monoclinic In2Sb4S8ClF (Cm, no. 8) | HSE06+D3(BJ) (remark: doubtful: it includes the strain energy of another functional's geometry) | energy of mixing from InSb2S4F and InSb2S4Cl in the C2/m structure: 4.579 meV/atom